First-principles data

We ran TM on the O_i⁰ defect in Ti2PtPd (space group Cmmm, no. 65) (32-atom host supercell, chemical potentials taken from the elemental phases) (remark: doubtful: it includes the strain energy of another functional's geometry) and found that its E_form is -3.20 eV.
When the N_i⁰ defect in MgLaPt (space group P31m, no. 157) (27-atom host supercell, chemical potentials taken from the elemental phases) is calculated with SCAN+rVV10 (remark: doubtful: it includes the strain energy of another functional's geometry), the E_form is -1.29 eV.